Calculated properties

## Pu3PbH (space group Pm-3m)
r²SCAN results
absolute local spin moment on Pu including SOC: 4.65 Bohr magnetons
absolute local spin moment on Pb including SOC: 0.22 Bohr magnetons
net spin magnetisation including spin-orbit coupling: 18.38 μB per formula unit